First-principles data

Crystal  System  Method  Normal kinetic energy of HCl at 28.3 fs [eV]  Normal kinetic energy of HCl at 56.8 fs [eV]  Normal kinetic energy of HCl at 89.8 fs [eV]  Normal kinetic energy of HCl at 128.8 fs [eV]  Normal kinetic energy of HCl at 170.8 fs [eV]  Normal kinetic energy of HCl at 220.3 fs [eV]
SiO2 α-cristobalite (101) with 4.9 Q3 silanols per nm², subsequently modified by adding 4.9 HCl per nm²  recoil ejection of HCl from the surface, HCl with no covalent bonds to the surface and its H 0.34 Å below the highest atom, kicked as a whole along the outward normal with 0.6858 eV, 1.63 nm² cell, 0 K, single trajectory  r²SCAN molecular dynamics  0.60  0.48  0.38  0.29  0.22  0.17